DFT results

## α-cristobalite SiO2(101) slab with single (Q3) silanols at a coverage of 4.9 nm⁻², C atom (in C4H12NO3Si; bonded to 3 H and N) of the adsorbed product of the step O-SiMe2(NMe2)* + O3 → O-SiMe2(NMeCH2-OOOH)* (earlier: SiMe2(NMe2)2 binds at O-H and loses NMe2 as HNMe2), adsorbate coverage of 0.61 per nm²
r2SCAN ΔSCF on r2SCAN+rVV10 geometries results
remark: not checked against measurements; the product may have lower forms
C 1s binding energy shift relative to C bonded to 3 H and one N in gas-phase SiMe2(NMe2)2: 0.51 eV
initial-state contribution to the C 1s core-level shift relative to C bonded to 3 H and N in gas-phase SiMe2(NMe2)2: 1.16 eV
final-state effect on the carbon 1s binding energy shift measured from C with 3 H and one N as bonded neighbours in Me2Si(NMe2)2 vapour: -0.65 eV